{"formula": "ZrTiPt2Pd4", "sg": "P4/mmm", "xc": "EAM (force field)", "mean atomic volume [Å³ per atom]": 16.4}
{"formula": "LaBi2Sb2", "sg": "Cmcm", "case": "(010) surface, 13.7 Å film", "xc": "HSE06", "theoretical band gap [eV]": 0.00}
{"formula": "Y4Au5In", "sg": "P4/mmm", "case": "neutral Y-on-Au antisite (next to 6 Au and 8 Y), 40-atom cell, from the pure elements", "xc": "HSE06", "remark": "doubtful: it includes the strain energy of another functional's geometry", "ΔE_f [eV]": 2.89}
{"formula": "Y6BiSe5", "sg": "C2/m", "xc": "LDA", "average DOS within approximately ±0.4 eV of the Fermi level [states/eV per atom]": 0.469}
{"formula": "BaSbSe2F", "sg": "P21/c", "case": "Rb substituting for Ba, 1 in 8", "xc": "HSE06+D3(BJ)", "remark": "doubtful: it includes the strain energy of another functional's geometry", "substitutional energy [eV]": 4.42}
{"formula": "Sr2LuBiO6", "sg": "C2/m", "xc": "MN15", "theoretical largest eigenvalue gap in the neighborhood of the Fermi level [eV]": 5.011, "theoretical gap between the highest occupied and lowest unoccupied levels [eV]": 5.011}
{"formula": "Rb3NbSeSTe2", "sg": "Cm", "xc": "HISS", "electron band mass [mₑ]": 0.99}
{"formula": "La2PdAgGe2", "sg": "P-6m2", "case": "(11-20) surface, 4.4 Å film", "xc": "PBEsol", "E_vac − E_F [eV]": 3.91}
{"formula": "In5Al2P4Sb3", "sg": "Cm", "case": "neutral In-on-Al antisite (next to 4 P), 42-atom cell", "xc": "r²SCAN", "mean radial displacement of the defect's first coordination shell (positive outward) [Å]": 0.147, "largest displacement of a host atom [Å]": 0.149}
{"formula": "Ca2CoNi3As4", "sg": "P-4m2", "case": "neutral nickel interstitial (Ni_i), 30-atom cell", "xc": "TM", "average DOS within approximately ±0.4 eV of the Fermi level [states/eV per atom]": 0.496, "spin polarization around the Fermi energy [%]": -7.57, "total spin moment per cell [μ_B]": 4.436, "largest single-site spin moment (m_max) [μ_B]": 1.127}
{"formula": "Pb2Sn2SSe3", "sg": "R-3m", "case": "neutral sulfur-on-selenium antisite (SSe) (next to 3 Pb and 3 Sn), 32-atom cell, from the pure elements", "xc": "r²SCAN", "remark": "doubtful: the cells may differ in a second way, such as a distortion that only some of them made, so their differences needn't come from the stated change", "ΔE_f [eV]": 0.01}
{"formula": "Ti2Mo3Si4", "sg": "P21/c", "case": "silicon-site antimony (SbSi) (next to 4 Mo, 1 Si and 4 Ti), 1 in 16", "xc": "LDA", "average DOS within approximately ±0.4 eV of the Fermi level [states/eV per atom]": 0.739}